| Formula | Case | Method | Remark | Mean E − E_VBM of the Sc d level in the CB [eV] | Bottom of the Sc d level in the conduction band, measured from the valence band maximum [eV] | Maximum energy of the Sc d band within the conduction band (VBM = 0) [eV] | Electron occupancy of the resonant Sc d level in the CB [%] | Sc contribution to the Sc d-derived level in the conduction band [%] |
|---|---|---|---|---|---|---|---|---|
| GaSb (F-43m) with Sc replacing 3.12% of the Ga atoms (5.5×10²⁰ cm⁻³) | periodic array of neutral dopants, at the undoped r2SCAN+rVV10 lattice, no spin-orbit coupling | TASK on r²SCAN geometries | not checked against measurements | 1.78 | 1.38 | 2.60 | 0.0 | 49 |